First-principles data

Crystal  Symmetry  Theory  Result
LiSrSb  Pnma  r2SCAN+rVV10  hole mass in the heaviest direction 0.79 mₑ; holes' distance to the next band at their edge 0.14 eV; electrons' least distance to the next band, among the states near their edge 0.45 eV; holes' least distance to the next band, among the states near their edge 0.07 eV; mean mass of the heavier carrier 0.43 mₑ
CaSnN2  R-3m  r2SCAN+rVV10  hole mass in the heaviest direction 0.90 mₑ; holes' distance to the next band at their edge 0.48 eV; electrons' least distance to the next band, among the states near their edge 2.20 eV; holes' least distance to the next band, among the states near their edge 0.00 eV
Na2CuAs  Cmcm  r2SCAN+rVV10  hole mass in the heaviest direction 1.44 mₑ; holes' distance to the next band at their edge 0.28 eV; electrons' least distance to the next band, among the states near their edge 0.00 eV; holes' least distance to the next band, among the states near their edge 0.10 eV; mean mass of the heavier carrier 0.61 mₑ; contrast between the electrons' and the holes' directions 1.6
MgZnO2  Pmc21  DFT-r2SCAN  hole mass in the heaviest direction 18.869 mₑ; holes' distance to the next band at their edge 0.03 eV